Task: estimate the r2SCAN result for AlNiZr in P-62m (substrate: Al(111)).
Answer: epitaxial strain on Al(111) (best simple match) 18.0 %, epitaxial strain on aluminum (111) at the optimal symmetry-conserving lattice match 18.0 %, in-plane strain for the best simple symmetry-conserving match to the aluminum (111) substrate 18.0 % and minimum coincidence cell area A_min on Al(111) (misfit ≤ 2%) 193 Å²